r2SCAN+rVV10 predicts that CrGeTe4 [#74] has a states at Fermi level with spin-orbit coupling of 0.56 per eV per atom.

DFT-r2SCAN gives BaMgIrAl2 [P4/mmm] a states at Fermi level with spin-orbit coupling of 0.33 per eV per atom.

DFT-r2SCAN predicts that Sc6Rh2Au [#71] has a states at Fermi level with spin-orbit coupling of 0.84 per eV per atom.

r2SCAN+rVV10 gives SrPd4Sb12 [Im-3] a states at Fermi level with spin-orbit coupling of 0.62 per eV per atom.

DFT-r2SCAN predicts that La4Au [#139] has a states at Fermi level with spin-orbit coupling of 0.96 per eV per atom.

DFT-r2SCAN predicts that K2PuHfS4 [P2/m] has a states at Fermi level with spin-orbit coupling of 0.70 per eV per atom.

DFT-r2SCAN predicts that Y2MgIr2 [#15] has a states at Fermi level with spin-orbit coupling of 0.35 per eV per atom and a cohesive energy with spin-orbit coupling of 5.29 eV/atom.

r2SCAN+rVV10 gives Nd3TiSb5 [#193] a states at Fermi level with spin-orbit coupling of 0.35 per eV per atom.